Calculated properties

compound  symmetry  theory  computed electronic band gap [eV]
CO2  I-42d  PBEsol  7.6
PbSiC2  P3m1, no. 156  HSE06@PBE  1.4